Computed values

According to scalar-relativistic r2SCAN, the potassium–platinum neutral-atom pair in isolation (unrestricted formalism, lowest electronic state obtained) has a total spin squared ⟨S²⟩ at an interatomic distance of 0.7 Å of 0.75, a total spin squared ⟨S²⟩ at an interatomic distance of 0.8 Å of 0.75, a total spin squared ⟨S²⟩ at an interatomic distance of 0.9 Å of 0.75, a total spin squared ⟨S²⟩ at an interatomic distance of 1 Å of 0.75, a total spin squared ⟨S²⟩ at an interatomic distance of 1.1 Å of 0.75 and a total spin squared ⟨S²⟩ at an interatomic distance of 1.2 Å of 0.76. According to scalar-relativistic r2SCAN, an isolated neutral Co–Co atom pair (unrestricted formalism, lowest electronic state obtained) has a total spin squared ⟨S²⟩ at an interatomic distance of 2 Å of 12.12. At the scalar-relativistic r2SCAN level, an isolated pair of neutral Na atoms (lowest electronic state found, spin-unrestricted) shows a total spin squared ⟨S²⟩ at an interatomic distance of 0.35 Å of 2.03, a total spin squared ⟨S²⟩ at an interatomic distance of 0.4 Å of 2.03, a total spin squared ⟨S²⟩ at an interatomic distance of 0.45 Å of 2.03, a total spin squared ⟨S²⟩ at an interatomic distance of 0.5 Å of 2.02, a total spin squared ⟨S²⟩ at an interatomic distance of 0.6 Å of 2.01 and a total spin squared ⟨S²⟩ at an interatomic distance of 0.7 Å of 2.03. According to scalar-relativistic r2SCAN, the nitrogen–rhenium neutral-atom pair in isolation (unrestricted formalism, lowest electronic state obtained) has a total spin squared ⟨S²⟩ at an interatomic distance of 0.2 Å of 0.00, a total spin squared ⟨S²⟩ at an interatomic distance of 0.25 Å of 0.00, a total spin squared ⟨S²⟩ at an interatomic distance of 0.3 Å of 0.00, a total spin squared ⟨S²⟩ at an interatomic distance of 0.35 Å of 0.00, a total spin squared ⟨S²⟩ at an interatomic distance of 0.4 Å of 0.00 and a total spin squared ⟨S²⟩ at an interatomic distance of 0.45 Å of 0.00. According to scalar-relativistic r2SCAN, the silicon–arsenic neutral-atom pair in isolation (unrestricted formalism, lowest electronic state obtained) has a total spin squared ⟨S²⟩ at an interatomic distance of 1.1 Å of 0.76, a total spin squared ⟨S²⟩ at an interatomic distance of 1.2 Å of 0.76, a total spin squared ⟨S²⟩ at an interatomic distance of 1.3 Å of 0.76, a total spin squared ⟨S²⟩ at an interatomic distance of 1.4 Å of 0.76, a total spin squared ⟨S²⟩ at an interatomic distance of 1.5 Å of 0.76 and a total spin squared ⟨S²⟩ at an interatomic distance of 1.6 Å of 0.76. At the scalar-relativistic r2SCAN level, an isolated pair of neutral Ar and As atoms (lowest electronic state found, spin-unrestricted) shows a total spin squared ⟨S²⟩ at an interatomic distance of 1.8 Å of 0.76, a total spin squared ⟨S²⟩ at an interatomic distance of 2 Å of 0.76, a total spin squared ⟨S²⟩ at an interatomic distance of 2.2 Å of 0.76, a total spin squared ⟨S²⟩ at an interatomic distance of 2.4 Å of 3.75, a total spin squared ⟨S²⟩ at an interatomic distance of 2.6 Å of 3.75 and a total spin squared ⟨S²⟩ at an interatomic distance of 2.8 Å of 3.75. At the scalar-relativistic r2SCAN level, the tin–xenon neutral-atom pair in isolation (unrestricted formalism, lowest electronic state obtained) shows a total spin squared ⟨S²⟩ at an interatomic distance of 0.35 Å of 2.01, a total spin squared ⟨S²⟩ at an interatomic distance of 0.4 Å of 2.01, a total spin squared ⟨S²⟩ at an interatomic distance of 0.45 Å of 2.01, a total spin squared ⟨S²⟩ at an interatomic distance of 0.5 Å of 2.01, a total spin squared ⟨S²⟩ at an interatomic distance of 0.6 Å of 2.29 and a total spin squared ⟨S²⟩ at an interatomic distance of 0.7 Å of 2.00. According to scalar-relativistic r2SCAN, an isolated pair of neutral Zn and Ag atoms (lowest electronic state found, spin-unrestricted) has a total spin squared ⟨S²⟩ at an interatomic distance of 0.7 Å of 0.76, a total spin squared ⟨S²⟩ at an interatomic distance of 0.8 Å of 0.76, a total spin squared ⟨S²⟩ at an interatomic distance of 0.9 Å of 3.76, a total spin squared ⟨S²⟩ at an interatomic distance of 1 Å of 3.76, a total spin squared ⟨S²⟩ at an interatomic distance of 1.1 Å of 0.79 and a total spin squared ⟨S²⟩ at an interatomic distance of 1.2 Å of 0.76. According to scalar-relativistic r2SCAN, the sulfur–antimony neutral-atom pair in isolation (unrestricted formalism, lowest electronic state obtained) has a total spin squared ⟨S²⟩ at an interatomic distance of 0.6 Å of 0.79, a total spin squared ⟨S²⟩ at an interatomic distance of 0.7 Å of 0.76, a total spin squared ⟨S²⟩ at an interatomic distance of 0.8 Å of 0.76, a total spin squared ⟨S²⟩ at an interatomic distance of 0.9 Å of 0.76, a total spin squared ⟨S²⟩ at an interatomic distance of 1 Å of 0.76 and a total spin squared ⟨S²⟩ at an interatomic distance of 1.1 Å of 0.76. According to scalar-relativistic r2SCAN, the hydrogen–palladium neutral-atom pair in isolation (unrestricted formalism, lowest electronic state obtained) has a total spin squared ⟨S²⟩ at an interatomic distance of 0.25 Å of 0.75, a total spin squared ⟨S²⟩ at an interatomic distance of 0.3 Å of 0.75, a total spin squared ⟨S²⟩ at an interatomic distance of 0.35 Å of 0.75, a total spin squared ⟨S²⟩ at an interatomic distance of 0.4 Å of 0.75, a total spin squared ⟨S²⟩ at an interatomic distance of 0.45 Å of 0.75 and a total spin squared ⟨S²⟩ at an interatomic distance of 0.5 Å of 0.75. At the scalar-relativistic r2SCAN level, an isolated pair of neutral C and Fe atoms (lowest electronic state found, spin-unrestricted) shows a total spin squared ⟨S²⟩ at an interatomic distance of 0.1 Å of 2.00, a total spin squared ⟨S²⟩ at an interatomic distance of 0.125 Å of 2.00, a total spin squared ⟨S²⟩ at an interatomic distance of 0.15 Å of 2.00, a total spin squared ⟨S²⟩ at an interatomic distance of 0.2 Å of 2.00, a total spin squared ⟨S²⟩ at an interatomic distance of 0.25 Å of 0.00 and a total spin squared ⟨S²⟩ at an interatomic distance of 0.3 Å of 0.00. According to scalar-relativistic r2SCAN, the yttrium–iodine neutral-atom pair in isolation (unrestricted formalism, lowest electronic state obtained) has a total spin squared ⟨S²⟩ at an interatomic distance of 1.4 Å of 2.52, a total spin squared ⟨S²⟩ at an interatomic distance of 1.5 Å of 6.01, a total spin squared ⟨S²⟩ at an interatomic distance of 1.6 Å of 2.01, a total spin squared ⟨S²⟩ at an interatomic distance of 1.8 Å of 0.00, a total spin squared ⟨S²⟩ at an interatomic distance of 2 Å of 0.00 and a total spin squared ⟨S²⟩ at an interatomic distance of 2.2 Å of 0.00. At the scalar-relativistic r2SCAN level, the technetium–indium neutral-atom pair in isolation (unrestricted formalism, lowest electronic state obtained) shows a total spin squared ⟨S²⟩ at an interatomic distance of 0.8 Å of 0.00, a total spin squared ⟨S²⟩ at an interatomic distance of 0.9 Å of 0.00, a total spin squared ⟨S²⟩ at an interatomic distance of 1 Å of 0.00, a total spin squared ⟨S²⟩ at an interatomic distance of 1.1 Å of 0.00, a total spin squared ⟨S²⟩ at an interatomic distance of 1.2 Å of 0.00 and a total spin squared ⟨S²⟩ at an interatomic distance of 1.3 Å of 0.00. According to scalar-relativistic r2SCAN, the technetium–bismuth neutral-atom pair in isolation (unrestricted formalism, lowest electronic state obtained) has a total spin squared ⟨S²⟩ at an interatomic distance of 1.5 Å of 2.03, a total spin squared ⟨S²⟩ at an interatomic distance of 1.6 Å of 2.03, a total spin squared ⟨S²⟩ at an interatomic distance of 1.8 Å of 2.05, a total spin squared ⟨S²⟩ at an interatomic distance of 2 Å of 2.21, a total spin squared ⟨S²⟩ at an interatomic distance of 2.2 Å of 6.24 and a total spin squared ⟨S²⟩ at an interatomic distance of 2.4 Å of 6.47. At the scalar-relativistic r2SCAN level, an isolated pair of neutral Nb and Hf atoms (lowest electronic state found, spin-unrestricted) shows a total spin squared ⟨S²⟩ at an interatomic distance of 0.35 Å of 8.75, a total spin squared ⟨S²⟩ at an interatomic distance of 0.4 Å of 0.76, a total spin squared ⟨S²⟩ at an interatomic distance of 0.45 Å of 0.75, a total spin squared ⟨S²⟩ at an interatomic distance of 0.5 Å of 0.76, a total spin squared ⟨S²⟩ at an interatomic distance of 0.6 Å of 0.76 and a total spin squared ⟨S²⟩ at an interatomic distance of 0.7 Å of 0.75. According to scalar-relativistic r2SCAN, an isolated neutral Te–Te atom pair (unrestricted formalism, lowest electronic state obtained) has a total spin squared ⟨S²⟩ at an interatomic distance of 0.35 Å of 2.01, a total spin squared ⟨S²⟩ at an interatomic distance of 0.4 Å of 2.00, a total spin squared ⟨S²⟩ at an interatomic distance of 0.45 Å of 2.01, a total spin squared ⟨S²⟩ at an interatomic distance of 0.5 Å of 2.01, a total spin squared ⟨S²⟩ at an interatomic distance of 0.6 Å of 2.01 and a total spin squared ⟨S²⟩ at an interatomic distance of 0.7 Å of 6.01. According to scalar-relativistic r2SCAN, the niobium–platinum neutral-atom pair in isolation (unrestricted formalism, lowest electronic state obtained) has a total spin squared ⟨S²⟩ at an interatomic distance of 0.8 Å of 3.76, a total spin squared ⟨S²⟩ at an interatomic distance of 0.9 Å of 3.76, a total spin squared ⟨S²⟩ at an interatomic distance of 1 Å of 3.78, a total spin squared ⟨S²⟩ at an interatomic distance of 1.1 Å of 3.77, a total spin squared ⟨S²⟩ at an interatomic distance of 1.2 Å of 3.77 and a total spin squared ⟨S²⟩ at an interatomic distance of 1.3 Å of 3.76. According to scalar-relativistic r2SCAN, the germanium–mercury neutral-atom pair in isolation (unrestricted formalism, lowest electronic state obtained) has a total spin squared ⟨S²⟩ at an interatomic distance of 2.4 Å of 2.01. At the scalar-relativistic r2SCAN level, an isolated pair of neutral Ar and Zr atoms (lowest electronic state found, spin-unrestricted) shows a total spin squared ⟨S²⟩ at an interatomic distance of 0.6 Å of 2.00, a total spin squared ⟨S²⟩ at an interatomic distance of 0.7 Å of 2.00, a total spin squared ⟨S²⟩ at an interatomic distance of 0.8 Å of 2.01, a total spin squared ⟨S²⟩ at an interatomic distance of 0.9 Å of 2.01, a total spin squared ⟨S²⟩ at an interatomic distance of 1 Å of 2.00 and a total spin squared ⟨S²⟩ at an interatomic distance of 1.1 Å of 6.01. According to scalar-relativistic r2SCAN, an isolated pair of neutral Co and Ba atoms (lowest electronic state found, spin-unrestricted) has a total spin squared ⟨S²⟩ at an interatomic distance of 0.3 Å of 3.76, a total spin squared ⟨S²⟩ at an interatomic distance of 0.35 Å of 0.75, a total spin squared ⟨S²⟩ at an interatomic distance of 0.4 Å of 0.75, a total spin squared ⟨S²⟩ at an interatomic distance of 0.45 Å of 1.75, a total spin squared ⟨S²⟩ at an interatomic distance of 0.5 Å of 3.76 and a total spin squared ⟨S²⟩ at an interatomic distance of 0.6 Å of 0.75. At the scalar-relativistic r2SCAN level, the rubidium–lutetium neutral-atom pair in isolation (unrestricted formalism, lowest electronic state obtained) shows a total spin squared ⟨S²⟩ at an interatomic distance of 2.4 Å of 2.07, a total spin squared ⟨S²⟩ at an interatomic distance of 2.6 Å of 2.09, a total spin squared ⟨S²⟩ at an interatomic distance of 2.8 Å of 2.11, a total spin squared ⟨S²⟩ at an interatomic distance of 3 Å of 2.13 and a total spin squared ⟨S²⟩ at an interatomic distance of 3.25 Å of 2.14. According to scalar-relativistic r2SCAN, the strontium–palladium neutral-atom pair in isolation (unrestricted formalism, lowest electronic state obtained) has a total spin squared ⟨S²⟩ at an interatomic distance of 1.3 Å of 0.00, a total spin squared ⟨S²⟩ at an interatomic distance of 1.4 Å of 0.00, a total spin squared ⟨S²⟩ at an interatomic distance of 1.5 Å of 0.00, a total spin squared ⟨S²⟩ at an interatomic distance of 1.6 Å of 0.00, a total spin squared ⟨S²⟩ at an interatomic distance of 1.8 Å of 0.00 and a total spin squared ⟨S²⟩ at an interatomic distance of 2 Å of 0.00. According to scalar-relativistic r2SCAN, the chlorine–krypton neutral-atom pair in isolation (unrestricted formalism, lowest electronic state obtained) has a total spin squared ⟨S²⟩ at an interatomic distance of 1.8 Å of 0.75, a total spin squared ⟨S²⟩ at an interatomic distance of 2 Å of 0.75, a total spin squared ⟨S²⟩ at an interatomic distance of 2.2 Å of 0.75, a total spin squared ⟨S²⟩ at an interatomic distance of 2.4 Å of 0.75, a total spin squared ⟨S²⟩ at an interatomic distance of 2.6 Å of 0.75 and a total spin squared ⟨S²⟩ at an interatomic distance of 2.8 Å of 0.76. At the scalar-relativistic r2SCAN level, the antimony–platinum neutral-atom pair in isolation (unrestricted formalism, lowest electronic state obtained) shows a total spin squared ⟨S²⟩ at an interatomic distance of 0.4 Å of 0.76, a total spin squared ⟨S²⟩ at an interatomic distance of 0.45 Å of 0.75, a total spin squared ⟨S²⟩ at an interatomic distance of 0.5 Å of 0.75, a total spin squared ⟨S²⟩ at an interatomic distance of 0.6 Å of 1.76, a total spin squared ⟨S²⟩ at an interatomic distance of 0.7 Å of 0.76 and a total spin squared ⟨S²⟩ at an interatomic distance of 0.8 Å of 0.75. At the scalar-relativistic r2SCAN level, an isolated pair of neutral Si and Pt atoms (lowest electronic state found, spin-unrestricted) shows a total spin squared ⟨S²⟩ at an interatomic distance of 1.2 Å of 0.00, a total spin squared ⟨S²⟩ at an interatomic distance of 1.3 Å of 0.00, a total spin squared ⟨S²⟩ at an interatomic distance of 1.4 Å of 0.00, a total spin squared ⟨S²⟩ at an interatomic distance of 1.5 Å of 0.00, a total spin squared ⟨S²⟩ at an interatomic distance of 1.6 Å of 0.00 and a total spin squared ⟨S²⟩ at an interatomic distance of 1.8 Å of 0.00. At the scalar-relativistic r2SCAN level, the gallium–barium neutral-atom pair in isolation (unrestricted formalism, lowest electronic state obtained) shows a total spin squared ⟨S²⟩ at an interatomic distance of 0.3 Å of 0.75, a total spin squared ⟨S²⟩ at an interatomic distance of 0.35 Å of 0.75, a total spin squared ⟨S²⟩ at an interatomic distance of 0.4 Å of 0.75, a total spin squared ⟨S²⟩ at an interatomic distance of 0.45 Å of 3.75, a total spin squared ⟨S²⟩ at an interatomic distance of 0.5 Å of 3.76 and a total spin squared ⟨S²⟩ at an interatomic distance of 0.6 Å of 8.75. At the scalar-relativistic r2SCAN level, the carbon–oxygen neutral-atom pair in isolation (unrestricted formalism, lowest electronic state obtained) shows a total spin squared ⟨S²⟩ at an interatomic distance of 0.6 Å of 0.00, a total spin squared ⟨S²⟩ at an interatomic distance of 0.7 Å of 0.00, a total spin squared ⟨S²⟩ at an interatomic distance of 0.8 Å of 0.00, a total spin squared ⟨S²⟩ at an interatomic distance of 0.9 Å of 0.00 and a total spin squared ⟨S²⟩ at an interatomic distance of 1 Å of 0.00. According to scalar-relativistic r2SCAN, an isolated neutral Rb–Rb atom pair (unrestricted formalism, lowest electronic state obtained) has a total spin squared ⟨S²⟩ at an interatomic distance of 2.2 Å of 0.00, a total spin squared ⟨S²⟩ at an interatomic distance of 2.4 Å of 0.00, a total spin squared ⟨S²⟩ at an interatomic distance of 2.6 Å of 0.00, a total spin squared ⟨S²⟩ at an interatomic distance of 2.8 Å of 0.00, a total spin squared ⟨S²⟩ at an interatomic distance of 3 Å of 0.00 and a total spin squared ⟨S²⟩ at an interatomic distance of 3.25 Å of 0.00. At the scalar-relativistic r2SCAN level, the potassium–chromium neutral-atom pair in isolation (unrestricted formalism, lowest electronic state obtained) shows a total spin squared ⟨S²⟩ at an interatomic distance of 0.5 Å of 0.75, a total spin squared ⟨S²⟩ at an interatomic distance of 0.6 Å of 0.75, a total spin squared ⟨S²⟩ at an interatomic distance of 0.7 Å of 0.75, a total spin squared ⟨S²⟩ at an interatomic distance of 0.8 Å of 0.75, a total spin squared ⟨S²⟩ at an interatomic distance of 0.9 Å of 0.76 and a total spin squared ⟨S²⟩ at an interatomic distance of 1 Å of 3.76. According to scalar-relativistic r2SCAN, the phosphorus–chlorine neutral-atom pair in isolation (unrestricted formalism, lowest electronic state obtained) has a total spin squared ⟨S²⟩ at an interatomic distance of 0.45 Å of 1.00, a total spin squared ⟨S²⟩ at an interatomic distance of 0.5 Å of 1.00, a total spin squared ⟨S²⟩ at an interatomic distance of 0.6 Å of 1.00, a total spin squared ⟨S²⟩ at an interatomic distance of 0.7 Å of 1.00, a total spin squared ⟨S²⟩ at an interatomic distance of 0.8 Å of 2.03 and a total spin squared ⟨S²⟩ at an interatomic distance of 0.9 Å of 2.01. According to scalar-relativistic r2SCAN, an isolated pair of neutral Be and Mo atoms (lowest electronic state found, spin-unrestricted) has a total spin squared ⟨S²⟩ at an interatomic distance of 0.35 Å of 2.01, a total spin squared ⟨S²⟩ at an interatomic distance of 0.4 Å of 2.01, a total spin squared ⟨S²⟩ at an interatomic distance of 0.45 Å of 2.01, a total spin squared ⟨S²⟩ at an interatomic distance of 0.5 Å of 2.01, a total spin squared ⟨S²⟩ at an interatomic distance of 0.6 Å of 2.02 and a total spin squared ⟨S²⟩ at an interatomic distance of 0.7 Å of 2.02. According to scalar-relativistic r2SCAN, the iodine–hafnium neutral-atom pair in isolation (unrestricted formalism, lowest electronic state obtained) has a total spin squared ⟨S²⟩ at an interatomic distance of 1.5 Å of 3.76, a total spin squared ⟨S²⟩ at an interatomic distance of 1.6 Å of 3.76, a total spin squared ⟨S²⟩ at an interatomic distance of 1.8 Å of 0.76, a total spin squared ⟨S²⟩ at an interatomic distance of 2 Å of 0.80, a total spin squared ⟨S²⟩ at an interatomic distance of 2.2 Å of 0.86 and a total spin squared ⟨S²⟩ at an interatomic distance of 2.4 Å of 0.94.